With HSE06 ΔSCF on r²SCAN+rVV10 geometries, we obtain for a C atom (bonded to 3 H and Si; one of 3 alike) of intact adsorbed SiMe3(NMe2) on F-covered α-cristobalite SiO$_2$(101) (F coverage = 4.9 nm⁻²) (surface coverage 0.61 nm⁻²) (remark: not checked against measurements) a shift in carbon 1s binding energy from its value for C bonded to 3 H and one Si in N,N-dimethyltrimethylsilylamine vapour of 0.82 eV.